Calculated properties

When Pt-site Co in TaPt₂ [I4/mmm, No. 139] (1 out of 18) is calculated with PBEsol, the density of states within about 0.4 eV of the Fermi level is 0.390 states/eV per atom.

When Ir-site Mg in A15 Ti₃Ir (1 out of 8) is calculated with r2SCAN+SOC, the density of states within about 0.4 eV of the Fermi level is 1.256 states/eV per atom.

We ran r2SCAN on Ti₅In₂Sn [I4/mmm, No. 139] and found that its density of states within about 0.4 eV of the Fermi level is 0.961 states/eV per atom.

We ran HSE06 on Zn substituting for Mg in BaCaMg [C2/m] (1 in 12) (remark: doubtful: the average over energy may be far from the value at the Fermi level itself, and can even change the other way) and found that its density of states within about 0.4 eV of the Fermi level is 0.988 states/eV per atom.

When Cr-site Fe in WMo₂Cr [P4/mmm, No. 123] (1 out of 8) is calculated with r2SCAN (remark: doubtful: the cells may be in different spin or electronic states, so their differences needn't come from the stated change), the density of states within about 0.4 eV of the Fermi level is 0.567 states/eV per atom, the spin polarisation near the Fermi level is 8.64 % and the net spin moment of the cell is 4.072 μB.

When a neutral missing Cu atom in Y₅Co₂Cu [Fmmm, No. 69] (32 atoms per supercell) is calculated with HSE06, the density of states within about 0.4 eV of the Fermi level is 0.783 states/eV per atom.

When RhCoHgGa [F4̄3m, No. 216] is calculated with SOGGA, the density of states within about 0.4 eV of the Fermi level is 0.890 states/eV per atom, the spin polarisation near the Fermi level is -19.65 % and the largest spin moment on one atom is 0.263 μB.

When Ta₄AuC₃ [P6₃/mmc, No. 194] is calculated with vdW-DF3-opt1, the density of states within about 0.4 eV of the Fermi level is 0.393 states/eV per atom.

We ran TASK on P-site S (site 1 of 2) in AlB₃P₂As₂ [P3m1, No. 156] (1 out of 8) and found that its density of states within about 0.4 eV of the Fermi level is 0.112 states/eV per atom.

We ran SCAN+rVV10 on Al-site Be in MoAl₁₂ [Im3̄, No. 204] (1 out of 48) (remark: doubtful) and found that its density of states within about 0.4 eV of the Fermi level is 0.326 states/eV per atom.

We ran r2SCAN+rVV10 on Ni substituting for Pt in NbPt2 [Immm] (1 in 18) and found that its density of states within about 0.4 eV of the Fermi level is 0.537 states/eV per atom.

When V₄Cr₃Ga [P4/mmm, No. 123] is calculated with r2SCAN+rVV10, the density of states within about 0.4 eV of the Fermi level is 0.809 states/eV per atom.